Simulation summary

* RhF3 (R-3c): r²SCAN bulk modulus K 68 GPa